fluorite CeO2, +0.5% (111) biaxial strain by CHGNet 0.3.0+D3(BJ) (machine-learned potential) -> strain energy Es 0.345 meV/atom, average in-plane stress (σxx + σyy)/2 (tensile > 0) 0.898 GPa
Cd3Hg2Te5 (R3m), -2% biaxial strain in the (100) plane by MACE-MPA-0 (machine-learned potential) -> strain energy Es 5.673 meV/atom, average in-plane stress (σxx + σyy)/2 (tensile > 0) -1.250 GPa
monoclinic GeSi2O6 (#5), +1.6% [001] uniaxial strain, lateral dimensions fixed by rigid-ion Morse (force field) -> strain energy Es 0.816 meV/atom, σ (uniaxial, tension positive) 1.184 GPa
monoclinic Mo2W2S3Te5 (#6), -2.4% (001) biaxial strain by rev-vdW-DF2 (remark: doubtful) -> strain energy Es 16.78 meV/atom
HfTi3O8 (P-4m2), -1% biaxial strain in the (100) plane by GFN1-xTB (tight binding) -> strain energy Es -0.280 meV/atom, average in-plane stress (σxx + σyy)/2 (tensile > 0) -0.320 GPa
monoclinic GaAl2InPAs3 (#6), under biaxial strain of +1.5% in the (001) plane, other dimensions fixed by GGA-PBE -> strain energy Es 5.071 meV/atom, average in-plane stress (σxx + σyy)/2 (tensile > 0) 2.163 GPa
trigonal SnSi7C8 (#156), uniaxial strain ε = -2% along [0001] by GGA-PBEsol -> strain energy Es 7.030 meV/atom, σ (uniaxial, tension positive) -10.29 GPa
sidorenkite (MnNa3CPO7), uniaxial strain ε = +2% along [001] by MACE-MPA-0 (machine-learned potential) -> strain energy Es 1.310 meV/atom, σ (uniaxial, tension positive) 1.676 GPa
orthorhombic Hg5S2Se2Te (#44), shear strain of +4.5% between the [010] and [100] directions by DFT-LDA -> strain energy Es 1.373 meV/atom, shear stress 0.357 GPa
GeSi7 (Amm2), +1% biaxial strain in the (100) plane by Tersoff (force field) -> strain energy Es 2.439 meV/atom, average in-plane stress (σxx + σyy)/2 (tensile > 0) 1.898 GPa
trigonal AlGaAsSb (#156), under biaxial strain of +2% in the (0001) plane, other dimensions fixed by GGA-PBEsol -> strain energy Es 9.090 meV/atom, average in-plane stress (σxx + σyy)/2 (tensile > 0) 2.803 GPa
ScGe2SbS5, sheet, -1% biaxial strain in its plane by PET-MAD-S 1.6 (machine-learned potential) -> strain energy Es 1.418 meV/atom, average in-plane stress σ2D (+ tensile, − compressive) -1.639 N/m